Simulation summary

Crystal & Case & Method & Minimum Cu-N distance from the solute [Å] & Minimum Cu-Ta distance from the solute [Å] & Cu solute charge from Bader analysis [e] & Magnetic moment of the Cu solute (Hirshfeld) [μ_B] & Volume of the Voronoi polyhedron around the Cu solute [Å³] \\
\hline
interstitial copper at the (10$\bar{1}$1) twin boundary in TaN (WC structure type) & most stable site, one solute atom per 0.90 nm² & DFT-r2SCAN & 1.92 & 2.34 & -0.41 & 0.00 & 9.7 \\